Al5Co2 in #166, (11-20) surface, 4.1 Å thick by DFT-PBEsol -> E_surf 1.65 J/m^2
Al3PdCo2Zr3 in #189, (10-10) surface, 12.0 Å thick by MACE-MPA-0 (machine-learned potential) -> E_surf 1.95 J/m^2
AlFe3V2 in #123, (101) surface, 10.8 Å thick by DFT-PBEsol -> work function φ 3.89 eV
2H beta-gallium monoselenide, gallium-site tungsten, site fraction 1/16 by r2SCAN+D3(BJ) -> lattice parameter along the a axis 3.765 Å, cell parameter along the c axis 16.05 Å, average distance from the impurity site to the 4 nearest atoms 2.442 Å, lattice volume change on a per-atom basis 0.133 %
Al2Sc in #194, (10-10) surface, 9.2 Å thick by DFT (r2SCAN) -> mean NN distance 2.766 Å, film thickness measured between the outermost atomic centers 8.060 Å, separation of the closest pair of atoms 2.507 Å
α-PbO2-type manganous fluoride, neutral missing fluorine atom, 24-atom supercell by DSH -> calculated maximum gap around the Fermi energy 4.003 eV, calculated ε(lowest unoccupied) − ε(highest occupied) 2.691 eV, net spin magnetisation per cell 1 Bohr magnetons, largest atomic spin magnetic moment 4.817 Bohr magnetons; vs expt.: undoped MnF2 (rutile, P42/mnm): band gap 9.0 eV
spinel nickel orthogermanate by SOGGA11-X -> calculated maximum gap around the Fermi energy 6.232 eV, calculated ε(lowest unoccupied) − ε(highest occupied) 6.232 eV, largest atomic spin magnetic moment 1.749 Bohr magnetons; vs expt.: ordered moment 2.2 μB (cubic, for Ni, 4.2 K)
alpha′-InAg3, (111) surface, 4.8 Å thick by BEEF-vdW -> work function φ 4.36 eV
2H-niobium(IV) sulfide, niobium-site ruthenium, site fraction 1/8 by r2SCAN+rVV10 (remark: doubtful: it includes the strain energy of another functional's geometry) -> substitutional energy 1.17 eV
stannite Cu2HgSiTe4 in I-42m, Ta substituting for Hg, 1 in 5 by r2SCANh (remark: doubtful) -> calculated maximum gap around the Fermi energy 0.345 eV, calculated ε(lowest unoccupied) − ε(highest occupied) 0.345 eV
TaNi5 in Cmmm, (100) surface, 9.0 Å film by DFT-PBEsol -> DOS within ~0.2 eV of EF 0.896 states/eV per atom
GaPt2Mg in #123, platinum-site nickel, site fraction 1/16 by DFT (r2SCAN) -> lattice parameter along the a axis 4.051 Å, cell parameter along the c axis 3.610 Å, average distance from the impurity site to the 12 nearest atoms 2.730 Å, lattice volume change on a per-atom basis -0.810 %